14H-SiC was studied in r2SCAN shifted to the HSE06 gap, where its onset of direct absorption at 1 per μm equals 4.41 eV, its calculated onset above band gap equals 1.72 eV, its onset of direct absorption at 10 per μm equals 5.66 eV, its direct absorption at 589 nm equals 0.00 per μm and its efficiency of an ideal solar cell 0.5 μm thick by direct absorption equals 0.0 %. Within HSE06, tetragonal InBi intermetallic (P4/nmm) is found to have a calculated band gap of 0.00 eV.